Simulation summary

compound; space group; case; method; density of states within about 0.2 eV of the Fermi level [states/eV per atom]; mean Fermi velocity [10⁵ m/s]
Li2MgPb; Fm-3m; on the lattice of Li2CdPb; PBE+SOC; 0.251; 8.004